Formula & Space group & Case & Functional & Result \\
\hline
Co4NbTa & P-3m1, No. 164 & - & MACE-MPA-0 (machine-learned potential) & incompressibility 215 GPa \\
NiPdRuSi6 & I4mm, No. 107 & (100) facet, slab thickness = 3.9 Å & PET-OMat-S (machine-learned potential) & surface energy σ 1.11 J m⁻² \\